{"formula": "Al₂Ni₃Sb₂", "sg": "#166", "xc": "PBEsol", "modulus of rigidity (G) [GPa]": 34, "Young modulus [GPa]": 87}
{"formula": "Ba₃SiO₅", "sg": "#140", "xc": "G0W0@r²SCAN (with r²SCAN's spin-orbit coupling added)", "computed lowest direct energy gap at the G0W0 level including spin–orbit interaction [eV]": 5.73, "computed energy difference between the lowest direct and fundamental quasiparticle gaps (G₀W₀ including spin–orbit coupling) [eV]": 0.03}